First-principles data

amorphous SiO2 with 2.1 OSiMe3 and 2.1 OH per nm², etch step (*O)3Si(OSi(CH3)3) + HF(g) + HF(g) → (*O)3SiF + HF(g) + Si(CH3)3(OH)(g) (HF replacing OSi(CH3)3, with a second HF as the proton's relay), at the Si that starts bonded to O at 1.59, O at 1.61, O at 1.65 and O at 1.65 Å, whose 1.59 Å bond breaks, 1.45 nm² cell by transition-state theory on HSE06-D3(BJ)//r2SCAN+rVV10 with a CCSD(T) cluster correction (remark: r2SCAN+rVV10 missed its lab check on barriers; one patch of a glass that a learned potential made; one site of one small amorphous model) → log10 of the rate constant in s⁻¹ for reaction from the adsorbed state at 25 °C -7.2, log10 of the rate constant in s⁻¹ for reaction from the adsorbed state at 250 °C 0.8, log10 of the rate constant in s⁻¹ for reaction from the adsorbed state at 600 °C 5.1